DFT results

YNiAl6 (P4/mmm, no. 123) by DFT-r2SCAN → colour CIELAB (L*) 80, colour CIELAB (a*) 1, colour CIELAB (b*) -1, colour CIELAB (C*) 1
HfTiZn2 (P4/mmm, no. 123) by DFT-r2SCAN → colour CIELAB (L*) 76, colour CIELAB (a*) 2, colour CIELAB (b*) 1, colour CIELAB (C*) 2
CaYZn2 (P4/mmm, no. 123) by DFT-r2SCAN → colour CIELAB (L*) 74, colour CIELAB (a*) 0.00, colour CIELAB (b*) -1, colour CIELAB (C*) 1
Mg2Cu4Au3 (C2/m, no. 12) by DFT-r2SCAN → colour CIELAB (L*) 87, colour CIELAB (a*) 3, colour CIELAB (b*) 17, colour CIELAB (C*) 18
ZrTi2Pd3 (P4/mmm, no. 123) by DFT-r2SCAN → colour CIELAB (L*) 78, colour CIELAB (a*) 3, colour CIELAB (b*) 11, colour CIELAB (C*) 12
SrAg5Zn7 (Imm2, no. 44) by DFT-r2SCAN → colour CIELAB (L*) 91, colour CIELAB (a*) 0.00, colour CIELAB (b*) 4, colour CIELAB (C*) 4
Mg3Ni4Ga2 (C2/m, no. 12) by DFT-r2SCAN → colour CIELAB (L*) 79, colour CIELAB (a*) 2, colour CIELAB (b*) 11, colour CIELAB (C*) 11
YSc3Ir4 (P4/mmm, no. 123) by DFT-r2SCAN → colour CIELAB (L*) 78, colour CIELAB (a*) 4, colour CIELAB (b*) 26, colour CIELAB (C*) 26
Li2Mg6Pd (P-3m1, no. 164) by DFT-r2SCAN → colour CIELAB (L*) 90, colour CIELAB (a*) -2, colour CIELAB (b*) 1, colour CIELAB (C*) 2
Y2PtZn2 (C2/m, no. 12) by DFT-r2SCAN → colour CIELAB (L*) 79, colour CIELAB (a*) 0.00, colour CIELAB (b*) 11, colour CIELAB (C*) 11
Pr3Pt3Sb4 (I-43d, no. 220) by DFT-r2SCAN → colour CIELAB (L*) 71, colour CIELAB (a*) -5, colour CIELAB (b*) 0.00, colour CIELAB (C*) 5
Ta2Rh3Pt3 (Pmmm, no. 47) by DFT-r2SCAN → colour CIELAB (L*) 82, colour CIELAB (a*) 0.00, colour CIELAB (b*) 1, colour CIELAB (C*) 1